Computed values

According to r2SCAN meta-GGA, LaGaSi (C2/m) has a density ρ of 5.855 g/cm^3, a mean nearest-neighbour (NN) spacing of 2.705 Å, an a-axis lattice constant of 11.52 Å, a b lattice parameter of 4.148 Å, a unit cell dimension c of 7.116 Å and a β (conventional cell) of 127.8 deg.
At the rVV10 level, SbAs3O2S4 (Cm) shows a density ρ of 4.129 g/cm^3, a mean nearest-neighbour (NN) spacing of 2.213 Å, an a-axis lattice constant of 14.91 Å, a b lattice parameter of 3.592 Å, a unit cell dimension c of 7.614 Å and a β (conventional cell) of 90.23 deg.
At the r2SCAN meta-GGA level, Zr6Ni2ON (C2/m) shows a density ρ of 7.169 g/cm^3, a mean nearest-neighbour (NN) spacing of 2.353 Å, an a-axis lattice constant of 11.01 Å, a b lattice parameter of 3.323 Å, a unit cell dimension c of 8.795 Å and a β (conventional cell) of 90.11 deg.
At the r2SCAN meta-GGA level, MgZnPbSnTe4 (P2/m) shows a density ρ of 6.585 g/cm^3, a mean nearest-neighbour (NN) spacing of 3.005 Å, an a-axis lattice constant of 7.532 Å, a b lattice parameter of 4.334 Å, a unit cell dimension c of 7.577 Å and a β (conventional cell) of 109.2 deg.
According to r2SCAN meta-GGA, KNaTl2I4 (P2/m) has a density ρ of 4.870 g/cm^3, a mean nearest-neighbour (NN) spacing of 3.407 Å, an a-axis lattice constant of 8.461 Å, a b lattice parameter of 4.873 Å, a unit cell dimension c of 8.562 Å and a β (conventional cell) of 109.1 deg.
According to r2SCAN meta-GGA, AlTiTa (P4/nmm) has a density ρ of 8.312 g/cm^3, a mean nearest-neighbour (NN) spacing of 2.777 Å, an a-axis lattice constant of 3.324 Å, a unit cell dimension c of 9.249 Å and a ⟨d_NN⟩ (Al site, 13-fold coordination) of 2.967 Å.
According to r2SCAN meta-GGA, Ge4As3P (I4mm) has a density ρ of 5.750 g/cm^3, a mean nearest-neighbour (NN) spacing of 2.458 Å, an a-axis lattice constant of 5.177 Å, a unit cell dimension c of 11.77 Å, an average distance from P to its 5 nearest neighbors of 2.578 Å and an average distance from As to its 5 nearest neighbors of 2.606 Å.
At the DFT (PBEsol) level, Ca2LaO3 (P-3m1) shows a density ρ of 5.083 g/cm^3, a mean nearest-neighbour (NN) spacing of 2.417 Å, an a-axis lattice constant of 3.417 Å, a unit cell dimension c of 8.629 Å and a ⟨d_NN⟩ (La site, 6-fold coordination) of 2.541 Å.
At the r2SCAN meta-GGA level, W2Ru3Ag3 (Amm2) shows a density ρ of 13.40 g/cm^3, a mean nearest-neighbour (NN) spacing of 2.616 Å, an a-axis lattice constant of 4.479 Å, a b lattice parameter of 5.593 Å, a unit cell dimension c of 9.841 Å and a ⟨d_NN⟩ (Ag site, 12-fold coordination) of 2.816 Å.
At the DFT (PBEsol) level, LaYAl2In2 (P-3m1) shows a density ρ of 5.954 g/cm^3, a mean nearest-neighbour (NN) spacing of 2.911 Å, an a-axis lattice constant of 4.720 Å, a unit cell dimension c of 7.393 Å and a ⟨d_NN⟩ (Al site, 3-fold coordination) of 2.725 Å.
According to r2SCAN meta-GGA, Ru2SiGe3 (P3m1) has a density ρ of 7.315 g/cm^3, a mean nearest-neighbour (NN) spacing of 2.428 Å, an a-axis lattice constant of 4.027 Å, a unit cell dimension c of 7.243 Å and a ⟨d_NN⟩ (Ru site, 4-fold coordination) of 2.426 Å.
According to r2SCAN meta-GGA, LiAuSi2 (P-6m2) has a density ρ of 3.467 g/cm^3, a mean nearest-neighbour (NN) spacing of 2.326 Å, an a-axis lattice constant of 4.635 Å, a unit cell dimension c of 6.696 Å and an average distance from the Si site to its first coordination shell of 2.060 Å.
According to HSE06 hybrid DFT, RbAgTe (P63/mmc) has a density ρ of 5.048 g/cm^3, a mean nearest-neighbour (NN) spacing of 3.132 Å, an a-axis lattice constant of 4.827 Å, a unit cell dimension c of 10.46 Å and a ⟨d_NN⟩ (Te site, 3-fold coordination) of 2.787 Å.
At the r2SCAN meta-GGA level, Zr2AuC (P63/mmc) shows a density ρ of 9.560 g/cm^3, a mean nearest-neighbour (NN) spacing of 2.477 Å, an a-axis lattice constant of 3.347 Å, a unit cell dimension c of 14.02 Å and a ⟨d_NN⟩ (Zr site, 3-fold coordination) of 2.324 Å.
According to r2SCAN meta-GGA, PtAu2Zn (I-4m2) has a density ρ of 17.02 g/cm^3, a mean nearest-neighbour (NN) spacing of 2.816 Å, an a-axis lattice constant of 4.027 Å, a unit cell dimension c of 7.878 Å and a ⟨d_NN⟩ (Pt site, 12-fold coordination) of 2.827 Å.
According to r2SCAN meta-GGA, VWN (Imma) has a density ρ of 12.26 g/cm^3, a mean nearest-neighbour (NN) spacing of 2.049 Å, an a-axis lattice constant of 4.111 Å, a b lattice parameter of 4.188 Å, a unit cell dimension c of 7.831 Å and a ⟨d_NN⟩ (V site, 3-fold coordination) of 2.045 Å.